DFT results

crystal & symmetry & case & method & highest power factor over relaxation time (300 K) [×10¹⁰ W/(m K² s)] & highest power factor over relaxation time (600 K) [×10¹⁰ W/(m K² s)] & highest power factor over relaxation time (900 K) [×10¹⁰ W/(m K² s)] \\
\hline
Ca2ZrO4 & Pbam & holes & r²SCAN+SOC & 15 & 24 & 27 \\
Cl$_{4}$H$_{2}$O$_{2}$Rb$_{2}$Se & Cmc2$_{1}$, no. 36 & electrons & r²SCAN+SOC & 18 & 28 & 28 \\